C₈H₂O₄F₄·2H₂O [P2₁/c] by r²SCAN+rVV10 => ΔEf -0.93 eV/atom
Rh₈V [I4/mmm] by DFT (r2SCAN) => V 3d PDOS at EF (states/eV/V atom) 0.57, Rh 4d PDOS at EF (states/eV/Rh atom) 0.90